r²SCAN+rVV10 run on PtSn2 (110)/AgAlTe2 (101) junction (remark: this method failed a lab check: work of separation) finished: work of separation = 0.59 J/m²
r²SCAN+rVV10 run on NdB6 (111)/TlInSe2 (110) junction (remark: this method failed a lab check: work of separation) finished: work of separation = 0.35 J/m²
r²SCAN+rVV10 with HSE06 band edges run on arsenene/Sb2Te3 heterobilayer (remark: this method failed a lab check: barrier for holes) finished: hole barrier from the lower sheet into the upper = 0.463 eV
r²SCAN with hybrid band edges run on monolayer WS2 with an a-Ta2O5 overlayer (remark: a learned potential made the glass; this method failed its lab check) finished: electron barrier = 0.721 eV, hole barrier = 2.868 eV
a dielectric-dependent hybrid with spin–orbit coupling run on La0.5Y0.5Ga0.5In0.5O3/YScO3 heterojunction, pseudomorphic on YScO3(001) finished: hole barrier from the first layer into the second = -0.007 eV, calculated first layer's gap = 5.411 eV, calculated second layer's gap = 6.718 eV
HSE run on Te substituting for Si at the NiSi2(110)/Si(110) interface, 1.59×10¹⁴ cm⁻² (remark: an idealized interface; the same calculation in r2SCAN failed its lab check) finished: electron barrier = 0.28 eV, hole barrier = 0.87 eV
r²SCAN+rVV10 with HSE06 band edges run on ZrGe2 (010) on Ag2ZnSnS4 (001) (remark: this method failed a lab check: a barrier's change between two metals on one substrate) finished: electron barrier = 0.04 eV, hole barrier = 1.29 eV
r²SCAN+rVV10 run on P63mc MgTe(10-10) on Pca21 HfO2(100) finished: work of separation = 0.73 J/m², shortest distance across = 2.01 Å, interface dipole = 0.77 eV
r²SCAN run on Ca2N on β-Ga2O3(010) finished: interface energy = -2.28 J/m²
r²SCAN+rVV10 run on Mg(0001) on La2SiO5(−101) (X1 oxyorthosilicate structure) finished: spacing = 1.96 Å
r²SCAN+rVV10 run on R-3m MgB9N(0001) on P-3m1 MgO2H2(0001) finished: work of separation = 0.53 J/m², shortest distance across = 2.09 Å, interface dipole = 2.82 eV
r²SCAN run on Hf2Ga on O-terminated diamond(001) finished: interface energy = -5.53 J/m²